Calculated properties

Compound & Case & Theory & Remark & Excess stress per face along the cell's 5.06 Å edge (positive if tensile) [N/m] & Excess stress per face perpendicular to the cell's 5.06 Å edge (positive if tensile) [N/m] & Magnitude of the shear excess stress per face along the cell's 5.06 Å edge [N/m] \\
\hline
unsupported 4-cation-layer Hf₀.₅Zr₀.₅O₂ (001) slab cleaved from the tetragonal P42/nmc phase & indexed on a 3.6 × 3.6 × 5.2 Å cell, Hf and Zr in alternate planes, with 2 × (O replaced by 2 F) on each face per 26 Å² cell & r2SCAN+rVV10 & not checked against measurements; the film left that phase as it relaxed, and what it became depends on the search & -0.73 & -6.21 & 0.24 \\